DFT results

Formula; Symmetry; System; Theory; Remark; Result
In₅AlP₅Sb; P3m1; under uniaxial strain of -1% in the [11̄00] direction; PET-OMat-S (machine-learned potential); -; "energy relative to the unstrained structure 0.581 meV per atom; uniaxial stress σ (positive in tension) -0.703 GPa"
PtCo₄Ni₃; Pmm2; -; SevenNet-0 (machine-learned potential); -; compression modulus 219 GPa
ordered TiSe₁.₂Te₀.₈; P3̄m1; -; rVV10; -; "electronic DOS in a window of about ±0.4 eV centered on the Fermi energy 0.527 states/eV per atom; Hill shear modulus 19.38 GPa; E_Hill 49.01 GPa; elastic stiffness c11 89.28 GPa; elastic stiffness c12 24.40 GPa; elastic stiffness c13 18.00 GPa"
Ba6Re2N6O; R-3; +1.6% biaxial strain in the (0001) plane, other dimensions held; PBEsol; doubtful; energy relative to the unstrained structure 5.458 meV per atom